At the DFT-r2SCAN level, an O atom (bonded to 2 In, 1 Ga and 1 Zn; 3.25 Å from the defect) at interstitial H (charge +1; as a hydroxyl; nearest metals Ga at 2.5 Å, Zn at 2.5 Å, Zn at 2.7 Å, Ga at 2.7 Å and Ga at 2.8 Å) in InGaZnO4 with an amorphous structure (remark: such values missed their lab check; a learned potential made the glass; includes a lasting rearrangement of the glass) shows a ¹⁷O C_Q of -2.36 MHz and a quadrupole asymmetry parameter η of 0.81.